titanium phosphide Ti$_{4}$P$_{3}$ in I$\bar{4}$3d, neutral point defect Va$_\text{P}$, P-rich environment, 28 atoms per supercell / DFT (LDA) (remark: doubtful: it includes the strain energy of another functional's geometry) / defect formation energy 3.44 eV
CaH$_{2}$ZnSiO$_{5}$ in Cc, neutral point defect Va$_\text{Si}$, relative to the pure elements, supercell of 40 atoms / DFT (r2SCAN) / defect formation energy 13.39 eV
intermetallic Nb$_{6}$NiAu in Pm$\bar{3}$, neutral point defect Va$_\text{Au}$, relative to the pure elements, supercell of 32 atoms / hybrid DFT (HSE06) (remark: doubtful: it includes the strain energy of another functional's geometry) / defect formation energy 3.55 eV
intermetallic HfTi$_{2}$Zn$_{3}$ in P4/mmm, neutral point defect Va$_\text{Zn}$ (next to 8 Ti and 6 Zn), relative to the pure elements, supercell of 24 atoms / hybrid DFT (HSE06) (remark: doubtful: it includes the strain energy of another functional's geometry) / defect formation energy 2.06 eV
MnWO4 in Cmcm, neutral Mn vacancy, 36-atom cell, from the pure elements / r2SCAN+rVV10 (remark: not the ground state) / defect formation energy 3.74 eV
intermetallic Mo$_{4}$Cr$_{3}$ in P6/mmm, neutral point defect Va$_\text{Cr}$, Cr-rich environment, 28 atoms per supercell / r2SCAN+rVV10 / defect formation energy 2.55 eV
intermetallic Cu$_{8}$In$_{3}$Sn in Cm, neutral point defect N$_\text{i}$, relative to the pure elements, supercell of 36 atoms / MACE-MPA-0 (machine-learned potential) / defect formation energy 1.68 eV
intermetallic La$_{8}$AuZn$_{2}$ in P$\bar{1}$, neutral point defect Au$_\text{Zn}$, relative to the pure elements, supercell of 33 atoms / DFT-PBEsol / defect formation energy -1.00 eV
niobium gallium antimonide Nb$_{5}$Ga$_{2}$Sb in I4/mcm, neutral point defect Va$_\text{Sb}$, relative to the pure elements, supercell of 32 atoms / r2SCAN+SOC (remark: doubtful: it includes the strain energy of another functional's geometry) / defect formation energy 5.07 eV
strontium lanthanum iron oxide Sr$_{3}$LaFe$_{4}$O$_{12}$ in Im$\bar{3}$m, neutral point defect Va$_\text{O}$, relative to the pure elements, supercell of 40 atoms / DFT (r2SCAN) / defect formation energy 2.37 eV
In$_{6}$P$_{5}$As in Pm, neutral point defect As$_\text{P}$ (site 3 of 5), relative to the pure elements, supercell of 24 atoms / DFT-PBEsol / defect formation energy 0.06 eV
Ni8Si in I4/mmm, neutral H interstitial, 27-atom cell, Ni-rich / SevenNet-0 (machine-learned potential) / defect formation energy -0.24 eV
scandium vanadium aluminum oxide ScV$_{2}$AlO$_{6}$ in R3, neutral point defect Va$_\text{O}$ (site 2 of 2), relative to the pure elements, supercell of 40 atoms / DFT (r2SCAN) (remark: doubtful: the run may have ended in a false, metastable or unconverged electronic or spin state) / defect formation energy 5.88 eV
YZrB4 in P6/mmm, neutral B vacancy, 24-atom cell, from the pure elements / OFR2 (remark: doubtful: it includes the strain energy of another functional's geometry) / defect formation energy 3.38 eV
barium copper chromium telluride BaCuCrTe$_{3}$ in P2$_{1}$/m, neutral point defect Va$_\text{Ba}$, relative to the pure elements, supercell of 24 atoms / hybrid DFT (HSE06) (remark: doubtful: it includes the strain energy of another functional's geometry) / defect formation energy 4.54 eV
TaWV2S8 in P-6m2, neutral S-on-V antisite, 36-atom cell, from the pure elements / PET-OMat-S (machine-learned potential) (remark: doubtful: it includes the strain energy of another functional's geometry) / defect formation energy 5.03 eV
intermetallic YCu$_{3}$Ga$_{2}$ in Cmmm, neutral point defect Va$_\text{Y}$, relative to the pure elements, supercell of 36 atoms / DFT (r2SCAN) / defect formation energy 3.90 eV
intermetallic MgAu$_{8}$Ga$_{2}$ in P$\bar{1}$, neutral point defect Ga$_\text{Au}$ (site 4 of 4), relative to the pure elements, supercell of 33 atoms / MS-B86bl (remark: doubtful: it includes the strain energy of another functional's geometry) / defect formation energy 0.13 eV
PtPdSi in Pnma, neutral Pd-on-Pt antisite, 24-atom cell, from the pure elements / PET-OMAD-S (machine-learned potential) / defect formation energy 0.03 eV
Au5SiSb in P4/mmm, neutral N interstitial, 28-atom cell, from the pure elements / DFT (LDA) (remark: doubtful: it includes the strain energy of another functional's geometry) / defect formation energy 1.58 eV
Ga$_{5}$AlP$_{2}$Sb$_{4}$ in P1, neutral point defect P$_\text{Sb}$ (next to 4 Ga), relative to the pure elements, supercell of 24 atoms / DFT (r2SCAN) / defect formation energy -0.33 eV
intermetallic Mg$_{6}$GaAl in P4/mmm, neutral point defect Va$_\text{Al}$, relative to the pure elements, supercell of 64 atoms / r2SCAN+D3(BJ) / defect formation energy 1.04 eV
barium arsenide Ba$_{2}$As in Pnma, neutral point defect Va$_\text{Ba}$ (9-fold site), As-rich environment, 24 atoms per supercell / DFT (LDA) (remark: doubtful: it includes the strain energy of another functional's geometry) / defect formation energy -0.37 eV
Ti$_{2}$IrNiCu$_{2}$Al$_{2}$ in P$\bar{4}$m2, neutral point defect Al$_\text{Ir}$, relative to the pure elements, supercell of 32 atoms / TM (remark: doubtful: it includes the strain energy of another functional's geometry) / defect formation energy 1.66 eV